Simulation summary

According to HSE06 ΔSCF on r²SCAN+rVV10 geometries, a surface Al atom (bonded to 5 O, and to Cl of the adsorbate; 1.7 Å below the adsorbate-free surface's top heavy atom; one of 2 alike) beside the adsorbed product of the step O-H* + HfCl4 → O-HfCl3* + HCl on hydroxylated (1-102)-oriented α-Al2O3 slab with 4.1 singly coordinated and 4.1 bridging OH groups per nm² (coverage 0.82 per nm²) (remark: its lab check passed, but had no case like this; the product may have lower forms) has a core-level Al 2p3/2 binding-energy shift (relative to the substrate's own line) of 0.18 eV. At the HSE06 ΔSCF on r²SCAN+rVV10 geometries level, a surface Al atom (bonded to 3 N, and to Cl of the adsorbate; 1.9 Å below the adsorbate-free surface's top heavy atom) beside reacted Si2Cl6 (split into Cl5H2NSi2 (with NH2 from the slab, with no bond to the surface) and Cl (on Al)) on AlN(0001) with its top Al layer fully capped by NH2 and NH3 in a 3:1 ratio (coverage 1.00 per nm²) (remark: its lab check passed, but had no case like this; the slab has an unscreened polarization field; the slab's own field lowers the top's lines by roughly 0.55 eV against the substrate's; other products may be lower) shows a core-level Al 2p3/2 binding-energy shift (relative to the substrate's own line) of 0.16 eV.